crystal & system & theory & remark & isotropic ¹⁷⁷Hf hyperfine coupling a [MHz] & axial ¹⁷⁷Hf hyperfine coupling b (A∥ = a + 2b) [MHz] \\
\hline
m-HfO$_{2}$ & $\mathrm{Rh_{i}}$ center, charge +2, spin 1/2, about Ci symmetry, nucleus: Hf with 7 O at 2.04 to 2.24 Å, 7.03 Å from the atom with the most spin, mean of 2 alike & r²SCAN on HSE06 geometries & hardly checked against measurements for such a metal; the isotropic part lacks core polarization & 2.27 & 0.14 \\